| formula | symmetry | method | result |
|---|---|---|---|
| CdZnO2 | P-4m2 | r2SCAN meta-GGA | unit cell dimension a 3.388 Å; length of lattice vector c 9.754 Å |
| KNa4I5 | Immm | HSE06 hybrid DFT | calculated lowest direct band-gap energy E_dir 4.578 eV |